Computed values

crystal & space group & theory & electron density of states mass [m_e] & effective density of conduction states at 300 K [per cm³] & distance to the next conduction band of its spin [eV] & hole mass [m_e] & hole density of states mass [m_e] & effective density of valence states at 300 K [per cm³] \\
\hline
KOsTeO6 & P312 & DFT-r2SCAN & 4.5 & 2.4e+20 & 0.54 & 4.6 & 7.2 & 4.9e+20 \\
MgNiF5 & P21/c & r2SCAN+U & 8.6 & 6.3e+20 & 0.13 & 9.7 & 14 & 1.2e+21 \\